When one Cl2 molecule in amorphous SiOCN with 11 at.% H (Si40O40N18C10H14 model) (at the diffusion bottleneck of one supercell, ring containing 8 Si, 1 C, 2 N and 5 O, centred 2.14 Å from the nearest atom of the undistorted network, closest approach Cl···H 2.41 Å) is calculated with r²SCAN+rVV10 (remark: not checked against measurements; the glass is a bond-switching model; for the intact gas, which may also react with the glass), the barrier to permeation (highest point of the easiest path through the glass, relative to the free gas) is 0.53 eV, the barrier to diffusion (highest point of the easiest path through the glass, relative to the lowest site) is 0.99 eV and the zero-point correction to the barrier to permeation is 0.04 eV.
When one H2 molecule in glassy TiO2 (one amorphous cell, at its Ti5O5 ring bottleneck, nearest atom 1.83 Å from the center in the gas-free matrix, minimum penetrant–matrix distance H–O 1.97 Å) is calculated with r²SCAN+rVV10 (remark: not checked against measurements; a learned potential made the glass; for the intact gas, which may also react with the glass), the barrier to permeation (highest point of the easiest path through the glass, relative to the free gas) is 1.56 eV, the barrier to diffusion (highest point of the easiest path through the glass, relative to the lowest site) is 1.37 eV and the zero-point correction to the barrier to permeation is 0.19 eV.
When one CO2 molecule in hydrogen-free a-SiOC containing 9 at.% carbon (Si42C10O64 cell) (within a ring of 10 Si, 1 C and 9 O at a single cell's bottleneck, centred 2.43 Å from the nearest atom of the undeformed glass, tightest contact 2.52 Å from C to O) is calculated with rev-vdW-DF2 on r²SCAN+rVV10 geometries (remark: not checked against measurements; the glass is a bond-switching model; for the intact gas, which may also react with the glass), the barrier to permeation (highest point of the easiest path through the glass, relative to the free gas) is 0.55 eV and the barrier to diffusion (highest point of the easiest path through the glass, relative to the lowest site) is 1.01 eV.
When one HCl molecule in phosphorus-doped oxide (PSG) with 1 P per 8 Si (Si32P4O74 cell) (one amorphous cell, at its Si8O8 ring bottleneck, nearest atom 1.66 Å from the center in the gas-free matrix, minimum penetrant–matrix distance H–O 1.91 Å) is calculated with PBE0-D3(BJ) on r²SCAN+rVV10 geometries (remark: not checked against measurements; the glass is a bond-switching model; for the intact gas, which may also react with the glass), the barrier to permeation (highest point of the easiest path through the glass, relative to the free gas) is 1.46 eV and the barrier to diffusion (highest point of the easiest path through the glass, relative to the lowest site) is 1.87 eV.
We ran rev-vdW-DF2 on r²SCAN+rVV10 geometries on one CO molecule in densified a-SiO2 (one amorphous cell, at its Si7O7 ring bottleneck, nearest atom 2.03 Å from the center in the gas-free matrix, minimum penetrant–matrix distance C–O 2.41 Å) (remark: not checked against measurements; the glass is a bond-switching model) and found that its barrier to permeation (highest point of the easiest path through the glass, relative to the free gas) is 1.99 eV and its barrier to diffusion (highest point of the easiest path through the glass, relative to the lowest site) is 2.00 eV.
When one H2 molecule in glassy ZrO2 (one amorphous cell, at its Zr4O4 ring bottleneck, nearest atom 0.8 Å from the center in the gas-free matrix, minimum penetrant–matrix distance H–O 1.92 Å) is calculated with rev-vdW-DF2 on r²SCAN+rVV10 geometries (remark: not checked against measurements; a learned potential made the glass; bonds of the glass change; for the intact gas, which may also react with the glass), the barrier to permeation (highest point of the easiest path through the glass, relative to the free gas) is 2.02 eV and the barrier to diffusion (highest point of the easiest path through the glass, relative to the lowest site) is 1.90 eV.
We ran rev-vdW-DF2 on r²SCAN+rVV10 geometries on one Kr atom in Si27C18O45H54 supercell representing low-k OSG (SiCOH) with 2 terminal methyls per 3 Si (bottleneck geometry for a single cell: centre to nearest atom of the empty glass 1.54 Å, shortest guest–glass separation Kr···H 2.74 Å) (remark: not checked against measurements; the glass is a bond-switching model) and found that its barrier to permeation (highest point of the easiest path through the glass, relative to the free gas) is 0.72 eV and its barrier to diffusion (highest point of the easiest path through the glass, relative to the lowest site) is 0.82 eV.
We ran PBE0-D3(BJ) on r²SCAN+rVV10 geometries on one Ne atom in organosilicate glass (SiCOH) with CH3/Si = 1/3 (Si30C10O55H30 model) (bottleneck in one glass cell, ring composition 13 Si + 13 O, center-to-nearest-atom distance 1.55 Å in the unperturbed host, shortest contact r(Ne···H) = 2.25 Å) (remark: not checked against measurements; the glass is a bond-switching model) and found that its barrier to permeation (highest point of the easiest path through the glass, relative to the free gas) is 0.24 eV and its barrier to diffusion (highest point of the easiest path through the glass, relative to the lowest site) is 0.30 eV.
We ran r²SCAN on r²SCAN+rVV10 geometries on one H2 molecule in glassy Si2N2O (at one cell's limiting aperture, a ring window of 6 Si, 2 N and 4 O atoms, centered 1.97 Å from the closest atom of the undeformed glass, nearest contact H–O 2.13 Å) (remark: not checked against measurements; a learned potential made the glass) and found that its barrier to permeation (highest point of the easiest path through the glass, relative to the free gas) is 1.17 eV and its barrier to diffusion (highest point of the easiest path through the glass, relative to the lowest site) is 1.24 eV.
We ran r²SCAN+rVV10 on one HF molecule in fluorosilicate glass (SiOF) with 7% F (modelled as Si36F8O68) (at one cell's bottleneck, in a ring of 13 Si and 13 O atoms, centred 2.34 Å from the nearest atom of the undisturbed glass, closest contact H to O 1.80 Å) (remark: not checked against measurements; the glass is a bond-switching model) and found that its barrier to permeation (highest point of the easiest path through the glass, relative to the free gas) is -0.24 eV, its barrier to diffusion (highest point of the easiest path through the glass, relative to the lowest site) is 0.25 eV and its zero-point correction to the barrier to permeation is 0.07 eV.
We ran r²SCAN+rVV10 on one He atom in glassy ZrSiO4 (at one cell's limiting aperture, a ring window of 3 Zr, 4 Si and 7 O atoms, centered 1.59 Å from the closest atom of the undeformed glass, nearest contact He–O 2.08 Å) (remark: this method missed its lab check on average over such films; a learned potential made the glass) and found that its barrier to permeation (highest point of the easiest path through the glass, relative to the free gas) is 0.90 eV, its barrier to diffusion (highest point of the easiest path through the glass, relative to the lowest site) is 0.94 eV and its zero-point correction to the barrier to permeation is 0.06 eV.
We ran rev-vdW-DF2 on r²SCAN+rVV10 geometries on one NO molecule in glassy Si4O5N2 (at one cell's bottleneck, in a ring of 7 Si, 4 N and 3 O atoms, centred 1.99 Å from the nearest atom of the undisturbed glass, closest contact N to N 2.38 Å) (remark: not checked against measurements; a learned potential made the glass; the search can miss sites where the gas takes an electron or reacts) and found that its barrier to permeation (highest point of the easiest path through the glass, relative to the free gas) is 1.05 eV and its barrier to diffusion (highest point of the easiest path through the glass, relative to the lowest site) is 1.38 eV.